r2SCAN gives trigonal ZnPdTeO6 [P-31c] a highest phonon frequency of 695 cm-1, a highest longitudinal phonon frequency at gamma of 694 cm-1, a mean phonon frequency of 395 cm-1, a Debye temperature of the mean phonon frequency of 757 K, a widest phonon gap of 116 cm-1 and a zero point energy of 73.4 meV/atom. r2SCAN predicts that B2 NiAl [Pm-3m] has a highest phonon frequency of 380 cm-1, a mean phonon frequency of 238 cm-1, a Debye temperature of the mean phonon frequency of 457 K, a widest phonon gap of 56 cm-1, a zero point energy of 44.3 meV/atom and an isochoric specific heat at 298 K of 0.516 J/(g K).